DFT results

r²SCAN+rVV10 run on PtHg2GaPb2 [R-3m], Ir substituting for Pt, 1 in 4 (remark: doubtful: it includes the strain energy of another functional's geometry) finished: substitution energy = 1.1 eV
SevenNet-l3i5 (machine-learned potential) run on D022 titanium trialuminide, (100) facet, 7.6 Å thick layer finished: surface energy σ = 1.5 J m⁻²
PBE+D3(BJ) run on zinc silicon nitride [R3m], point defect Bi_Zn, 1-in-7 replacement finished: substitution energy = 4.0 eV
DFT (PBEsol) run on C₂SiTi [P3m1], (112̄0) facet, 8.1 Å thick layer finished: IP = 4.4 eV